{"compound": "InY2LaC", "space_group": "P4/mmm", "method": "r²SCAN", "field gradient Vzz (In) [×10²¹ V/m²]": 3.85, "field gradient's asymmetry (In)": 0.00, "quadrupole coupling size (In) [MHz]": 71.9, "highest NQR line (In) [MHz]": 12.0, "field gradient Vzz (C) [×10²¹ V/m²]": -0.30, "field gradient's asymmetry (C)": 0.00}
{"compound": "In2Ba3O4S2", "space_group": "I4/mmm", "method": "r²SCAN", "field gradient Vzz (In) [×10²¹ V/m²]": 5.30, "field gradient's asymmetry (In)": 0.00, "quadrupole coupling size (In) [MHz]": 98.9, "highest NQR line (In) [MHz]": 16.5, "field gradient Vzz (O) [×10²¹ V/m²]": 10.3, "field gradient's asymmetry (O)": 0.31}
{"compound": "Ti5TlSe8", "space_group": "C2/m", "method": "r²SCAN", "field gradient Vzz (Tl) [×10²¹ V/m²]": -3.55, "field gradient's asymmetry (Tl)": 0.29}
{"compound": "Cs2LaInCl6", "space_group": "P21/c", "method": "r2SCAN+rVV10", "field gradient Vzz (Cs) [×10²¹ V/m²]": 2.17, "field gradient's asymmetry (Cs)": 0.95, "quadrupole coupling size (Cs) [MHz]": 0.180, "highest NQR line (Cs) [MHz]": 0.035, "field gradient Vzz (La) [×10²¹ V/m²]": 2.10, "field gradient's asymmetry (La)": 0.41}
{"compound": "GaFeSc", "space_group": "Imma", "method": "r²SCAN", "field gradient Vzz (Sc) [×10²¹ V/m²]": 1.16, "field gradient's asymmetry (Sc)": 0.60, "quadrupole coupling size (Sc) [MHz]": 6.19, "highest NQR line (Sc) [MHz]": 1.28, "field gradient Vzz (Fe) [×10²¹ V/m²]": -4.52, "field gradient's asymmetry (Fe)": 0.30}
{"compound": "WPb2F8", "space_group": "P-1", "method": "r2SCAN+U+rVV10", "field gradient Vzz (Pb) [×10²¹ V/m²]": -21.2, "field gradient's asymmetry (Pb)": 0.73, "field gradient Vzz (W) [×10²¹ V/m²]": -20.8, "field gradient's asymmetry (W)": 0.30}
{"compound": "CaGeIrO6", "space_group": "P-31c", "method": "r²SCAN", "field gradient Vzz (Ca) [×10²¹ V/m²]": -1.59, "field gradient's asymmetry (Ca)": 0.08, "quadrupole coupling size (Ca) [MHz]": 1.57, "highest NQR line (Ca) [MHz]": 0.335, "field gradient Vzz (Ge) [×10²¹ V/m²]": 1.82, "field gradient's asymmetry (Ge)": 0.06}
{"compound": "Gd2Ba3O7", "space_group": "I4/mmm", "method": "r²SCAN", "field gradient Vzz (Gd) [×10²¹ V/m²]": 7.60, "field gradient's asymmetry (Gd)": 0.00, "quadrupole coupling size (Gd) [MHz]": 234, "highest NQR line (Gd) [MHz]": 117}